crystal, symmetry, method, result, measured
MgUB2O7, Pbcm, r2SCAN shifted to the HSE06 gap, static index of refraction (electronic only) 1.73; high-frequency dielectric constant ε∞ 2.98; n(589 nm) 1.76; static electronic birefringence 0.049; double refraction for 589 nm light 0.040; Abbe coefficient 35, -
K3HCl2, P-3m1, r2SCAN+rVV10 shifted to the HSE06 gap, static index of refraction (electronic only) 1.56; high-frequency dielectric constant ε∞ 2.42; n(589 nm) 1.58; static electronic birefringence 0.000; double refraction for 589 nm light 0.001; Abbe coefficient 34, -
BaCuF4, Cmc21, r2SCAN shifted to the HSE06 gap, static index of refraction (electronic only) 1.55; high-frequency dielectric constant ε∞ 2.40; n(589 nm) 1.56; static electronic birefringence 0.064; double refraction for 589 nm light 0.071; Abbe coefficient 57, -
La2FeGeO6, P-1, r2SCAN+U shifted to the HSE06 gap, static index of refraction (electronic only) 2.10; high-frequency dielectric constant ε∞ 4.42; n(589 nm) 2.15; static electronic birefringence 0.051; double refraction for 589 nm light 0.053; Abbe coefficient 34, -
Li3Sc3RhO8, R-3m, r2SCAN shifted to the HSE06 gap, static index of refraction (electronic only) 2.12; high-frequency dielectric constant ε∞ 4.49; n(589 nm) 1.82; static electronic birefringence 0.195; double refraction for 589 nm light 0.797; direct absorption edge (α = 1 μm⁻¹) 1.83 eV, -
Sr2CdZnO2Se2, P3m1, r2SCAN shifted to the HSE06 gap, static index of refraction (electronic only) 2.18; high-frequency dielectric constant ε∞ 4.76; n(589 nm) 2.30; static electronic birefringence 0.113; double refraction for 589 nm light 0.156; direct absorption edge (α = 1 μm⁻¹) 2.66 eV, -
NiAsO2, P1, r2SCAN+U shifted to the HSE06 gap, static index of refraction (electronic only) 2.46; high-frequency dielectric constant ε∞ 6.04; n(589 nm) 3.33; static electronic birefringence 0.569; double refraction for 589 nm light 2.136; direct absorption edge (α = 1 μm⁻¹) 2.17 eV, -
Na3Sr2NpS6, C2/m, r2SCAN+rVV10 shifted to the HSE06 gap, static index of refraction (electronic only) 2.23; high-frequency dielectric constant ε∞ 4.99; n(589 nm) 2.45; static electronic birefringence 0.099; double refraction for 589 nm light 0.166; direct absorption edge (α = 1 μm⁻¹) 1.99 eV, -
AuInTe2, Pccm, r2SCAN+rVV10 shifted to the HSE06 gap, static index of refraction (electronic only) 3.05; high-frequency dielectric constant ε∞ 9.28; n(589 nm) 3.60; static electronic birefringence 0.248; double refraction for 589 nm light 0.345; direct absorption edge (α = 1 μm⁻¹) 1.89 eV, "AuInTe2 (chalcopyrite, I-42d): refractive index = 3.3 (film, at 650 nm)"
Sr3NiGe2O8, P-3m1, r2SCAN+U shifted to the HSE06 gap, static index of refraction (electronic only) 1.82; high-frequency dielectric constant ε∞ 3.33; n(589 nm) 1.85; static electronic birefringence 0.057; double refraction for 589 nm light 0.058; Abbe coefficient 45, -
Y(SeO4)F, C2/m, r2SCAN shifted to the HSE06 gap, static index of refraction (electronic only) 1.67; high-frequency dielectric constant ε∞ 2.79; n(589 nm) 1.69; static electronic birefringence 0.055; double refraction for 589 nm light 0.058; Abbe coefficient 58, -
CsInP, C2/m, r2SCAN+rVV10 shifted to the HSE06 gap, static index of refraction (electronic only) 2.85; high-frequency dielectric constant ε∞ 8.10; n(589 nm) 3.56; static electronic birefringence 0.416; double refraction for 589 nm light 0.886; direct absorption edge (α = 1 μm⁻¹) 1.75 eV, -
Sr3PbH2, Cmcm, r2SCAN+rVV10 shifted to the HSE06 gap, static index of refraction (electronic only) 3.50; high-frequency dielectric constant ε∞ 12.2; n(589 nm) 2.58; static electronic birefringence 0.317; double refraction for 589 nm light 0.934; direct absorption edge (α = 1 μm⁻¹) 0.87 eV, -
MnPdAsO6, C2/c, r2SCAN+U shifted to the HSE06 gap, static index of refraction (electronic only) 2.70; high-frequency dielectric constant ε∞ 7.27; n(589 nm) 3.10; static electronic birefringence 0.194; double refraction for 589 nm light 0.246; direct absorption edge (α = 1 μm⁻¹) 1.60 eV, -
Rb4BeH6, Cm, r2SCAN shifted to the HSE06 gap, static index of refraction (electronic only) 1.60; high-frequency dielectric constant ε∞ 2.57; n(589 nm) 1.64; static electronic birefringence 0.017; double refraction for 589 nm light 0.022; Abbe coefficient 21, -
Li2In2Te3Se, C2, r2SCAN+rVV10 shifted to the HSE06 gap, static index of refraction (electronic only) 2.53; high-frequency dielectric constant ε∞ 6.38; n(589 nm) 2.83; static electronic birefringence 0.021; double refraction for 589 nm light 0.075; direct absorption edge (α = 1 μm⁻¹) 2.36 eV, -
C11H9N3O, P-1, r2SCAN+rVV10 shifted to the HSE06 gap, static index of refraction (electronic only) 1.86; high-frequency dielectric constant ε∞ 3.47; n(589 nm) 1.94; static electronic birefringence 0.555; double refraction for 589 nm light 0.655; Abbe coefficient 15, -
GaAtBr, P1, r2SCAN shifted to the HSE06 gap + SOC, static index of refraction (electronic only) 2.25; high-frequency dielectric constant ε∞ 5.05; n(589 nm) 2.59; static electronic birefringence 0.199; double refraction for 589 nm light 0.319; direct absorption edge (α = 1 μm⁻¹) 1.98 eV, -
aragonite-type PrBO3, -, r2SCAN shifted to the HSE06 gap, static index of refraction (electronic only) 1.84; high-frequency dielectric constant ε∞ 3.39; n(589 nm) 1.86; static electronic birefringence 0.071; double refraction for 589 nm light 0.075; Abbe coefficient 56, -
Na2AgF4, P21/c, r2SCAN shifted to the HSE06 gap, static index of refraction (electronic only) 1.53; high-frequency dielectric constant ε∞ 2.35; n(589 nm) 1.56; static electronic birefringence 0.131; double refraction for 589 nm light 0.155; Abbe coefficient 24, -
C9H10O3, P21, r2SCAN+rVV10 shifted to the HSE06 gap, static index of refraction (electronic only) 1.69; high-frequency dielectric constant ε∞ 2.85; n(589 nm) 1.72; static electronic birefringence 0.088; double refraction for 589 nm light 0.102; Abbe coefficient 29, -
Mg14NiMnO16, P4/mmm, r2SCAN+U shifted to the HSE06 gap, static index of refraction (electronic only) 1.73; high-frequency dielectric constant ε∞ 2.99; n(589 nm) 1.75; static electronic birefringence 0.013; double refraction for 589 nm light 0.015; Abbe coefficient 56, -
Li3Ce2USe6, C2/m, r2SCAN shifted to the HSE06 gap, static index of refraction (electronic only) 2.71; high-frequency dielectric constant ε∞ 7.32; n(589 nm) 2.43; static electronic birefringence 0.415; double refraction for 589 nm light 0.080; direct absorption edge (α = 1 μm⁻¹) 1.03 eV, -
Cs2ZnZr2F12·6H2O, P21/c, r2SCAN shifted to the HSE06 gap, static index of refraction (electronic only) 1.47; high-frequency dielectric constant ε∞ 2.16; n(589 nm) 1.48; static electronic birefringence 0.017; double refraction for 589 nm light 0.018; Abbe coefficient 86, -